compound	case	method	remark	initial-state Ga 1s core-level binding energy shift relative to the Ga average in the defect-free film [eV]	Ga 1s binding energy shift without final-state effects, relative to the same atom in the absence of the defect [eV]
amorphous Ga-Zn oxide (Ga:Zn = 2:1)	Ga atom (neighbours O at 1.90, 1.92, 1.93, 1.97 and 2.00 Å; nearest metal Zn at 2.96 Å; 3.78 Å from the defect) at an O vacancy (charge +2; the missing O was bonded to 2 Ga and 1 Zn; nearest metals Zn at 1.7 Å, Ga at 2.2 Å, Ga at 2.6 Å, Ga at 3.1 Å and Zn at 3.1 Å)	DFT (r2SCAN)	not checked against measurements; a learned potential made the glass; includes a lasting rearrangement of the glass; without the cell's charged background, about 0.2 eV higher per unit of positive charge; with the core hole its sign may differ	-0.12	-0.46
amorphous Ga-Zn-O with Ga:Zn = 5:1	Ga atom (bonded to 4 O; to 5 O without the defect; 3.99 Å from the defect) at an O vacancy (charge +2; the missing O was bonded to 3 Ga; nearest metals Ga at 2.0 Å, Ga at 2.2 Å, Ga at 2.2 Å, Ga at 3.1 Å and Ga at 3.6 Å)	DFT (r2SCAN)	not checked against measurements; a learned potential made the glass; without the cell's charged background, about 0.2 eV higher per unit of positive charge; with the core hole its sign may differ	0.18	0.15
amorphous In-Ga-O with In:Ga = 1:2	Ga atom (bonded to 5 O; 2.70 Å from the defect) at an O vacancy holding two H (charge 0; as two H on metals; the missing O was bonded to 3 Ga; nearest metals Ga at 1.9 Å, Ga at 2.3 Å, Ga at 2.4 Å, Ga at 2.9 Å and Ga at 3.0 Å)	DFT (r2SCAN)	not checked against measurements; a learned potential made the glass; with the core hole its sign may differ	0.19	-0.10
a-Ga2O3	Ga atom (bonded to 4 O; 2.66 Å from the defect) at an O vacancy holding one H (charge -1; as H on metal; the missing O was bonded to 3 Ga; nearest metals Ga at 2.0 Å, Ga at 2.0 Å, Ga at 2.6 Å, Ga at 2.7 Å and Ga at 3.0 Å)	DFT (r2SCAN)	not checked against measurements; a learned potential made the glass; metals trap two of the electrons; without the cell's charged background, about 0.2 eV higher per unit of positive charge; with the core hole its sign may differ	0.07	-0.15